First-principles data

According to HSE06 hybrid DFT, Ti substituting for Hf in HfZr4Zn5 (P4/mmm) (1 in 4) has a calculated electronic gap between occupied and empty levels of 0.000 eV.
According to LAK, monoclinic BiSeI (P2$_{1}$/m) has a conduction-band effective mass of 0.28 m_e.
According to HSE06 hybrid DFT, the (100) facet of monoclinic HfTi$_{4}$MoN$_{6}$ (C2/m) (4.5 Å film) has a density of states within about 0.2 eV of the Fermi energy of 0.300 states/eV per atom.
At the BEEF-vdW level, the (10-10) facet of hexagonal MgCuAs (P6$_{3}$mc) (7.1 Å film) shows an E$_{vac}$ − E$_{CBM}$ of 4.39 eV.